Computed values

compound	system	theory	remark	highest optical phonon frequency at Γ [1/cm]
chalcopyrite-type SnZnSb2	biaxially strained by +1.5% in the (110) plane, cell otherwise fixed	DFT (PBEsol)	without LO-TO splitting	193